Calculated properties

Ag3Ga7 (No. 12)
functional: r2SCAN
DOS at the Fermi level: 0.31 per eV per atom

NiAs-type FeSb (No. 194)
functional: r2SCAN
DOS at the Fermi level: 0.51 per eV per atom

YCoRhSi2 (No. 119)
functional: r2SCAN
DOS at the Fermi level: 0.45 per eV per atom

SrNi3Ge2 (No. 12)
functional: r2SCAN
DOS at the Fermi level: 0.68 per eV per atom